Calculated properties

When a neutral Ca vacancy in CaCoAsO4F (C2/c) (32-atom cell) is calculated with DFT-PBEsol (remark: doubtful), the calculated max. energy gap near EF is 0.660 eV.

When the Mo_Sn defect in kesterite-type SnZnCu2S4 (1 in every 5 substituted) is calculated with DFT-HSE06, the calculated max. energy gap near EF is 1.472 eV, the calculated highest occupied to lowest unoccupied eigenvalue gap is 1.472 eV, the total spin moment ms of the cell is 2 Bohr magnetons and the maximum local spin moment is 1.389 Bohr magnetons.